Simulation summary

crystal  symmetry  case  method  vacuum work function [eV]
Ba2CaFeO6(110)  Fm-3m  8.7 Å thick  LDA  5.09